| formula | case | functional | remark | initial-state Bader charge of Si (no core hole) [e] | Bader charge on Si in the core-hole state, including the charge of the hole [e] |
|---|---|---|---|---|---|
| dried amorphous SiO₂ substrate with exposed, strained silicon sites and 1.4 × 10¹⁴ free OH groups per cm² | surface Si atom (bonded to 4 O, and to N of the adsorbate; 1.4 Å below the adsorbate-free surface's top heavy atom) beside intact adsorbed SiH2(NHtBu)2, coverage 0.69 per nm² | r2SCAN on r2SCAN+rVV10 geometries | one small patch, and a learned potential made the glass; the surface is metastable, as it has a lower form | 3.20 | 3.24 |